DFT results

interstitial sodium at the interface of germanium grown on (001)-oriented silicon, 0.84×10¹⁴ atoms/cm² / r²SCAN / energy of segregation from the silicon interior to the interface -0.32 eV / energy of segregation from the germanium interior to the interface -0.07 eV